When Ca2CuGe2 [C2/m] is calculated with r²SCAN, the magnetic moment is 0.00 μB/atom. We ran r²SCAN on Dy2CuGe4O12 [P-1, No. 2] (remark: 4f moments left out; the magnetic order is undecided) and found that its magnetic moment is 0.05 μB/atom. When Sc2TeSe2 [Immm, No. 71] is calculated with r²SCAN, the magnetic moment is 0.00 μB/atom. When scandium metaphosphate [Cc, No. 9] is calculated with r2SCAN+rVV10, the magnetic moment is 0.00 μB/atom. When BaRhSn [P21/c, No. 14] is calculated with r²SCAN, the magnetic moment is 0.00 μB/atom. When Fe5B6 [Cmmm, No. 65] is calculated with r²SCAN, the magnetic moment is 0.83 μB/atom. When Rb2Ge2S5 [C2/c, No. 15] is calculated with r2SCAN+rVV10, the magnetic moment is 0.00 μB/atom. We ran r²SCAN on barium borate [R3c, No. 161] and found that its magnetic moment is 0.00 μB/atom. When PrMnO4 [I41/amd, No. 141] is calculated with r2SCAN+U (remark: 4f moments left out), the magnetic moment is 0.00 μB/atom. When Sr3Cr2O6 [I4/mmm] is calculated with r2SCAN+U (remark: the magnetic order is undecided), the magnetic moment is 0.00 μB/atom. When calcium chromate [I41/amd, No. 141] is calculated with r²SCAN, the magnetic moment is 0.00 μB/atom. We ran r²SCAN on gadolinium titanate pyrochlore and found that its magnetic moment is 0.00 μB/atom. When BWO [C2/m, No. 12] is calculated with r²SCAN, the magnetic moment is 0.00 μB/atom. We ran r²SCAN on Y3Zr2N4 [C2/m] and found that its magnetic moment is 0.00 μB/atom. When Hf3Ti2Ga3 [P63/mcm, No. 193] is calculated with r²SCAN (remark: the magnetic order is undecided), the magnetic moment is 0.21 μB/atom. We ran r2SCAN+rVV10 on Ge3Se4 [P212121, No. 19] and found that its magnetic moment is 0.00 μB/atom. When Al5As2PSe3 [Pmm2, No. 25] is calculated with r²SCAN, the magnetic moment is 0.00 μB/atom. We ran HSE06 on Ag2ZrTeO6 [R-3, No. 148] and found that its magnetic moment is 0.00 μB/atom. When Au2RhSn [P4/mmm, No. 123] is calculated with r²SCAN, the magnetic moment is 0.00 μB/atom. We ran r²SCAN on Zn4Si2O7(OH)2 [Cm, No. 8] and found that its magnetic moment is 0.00 μB/atom. When Co2Ga3 [P-3m1, No. 164] is calculated with r²SCAN (remark: the magnetic order is undecided), the magnetic moment is 0.26 μB/atom. We ran r²SCAN on hexagonal ZrO [P-62m] and found that its magnetic moment is 0.00 μB/atom. We ran r²SCAN on scandium oxysulfide [P63/mmc, No. 194] and found that its magnetic moment is 0.00 μB/atom. We ran vdW-DF-cx on InAsTe3 [R3m, No. 160] and found that its magnetic moment is 0.00 μB/atom.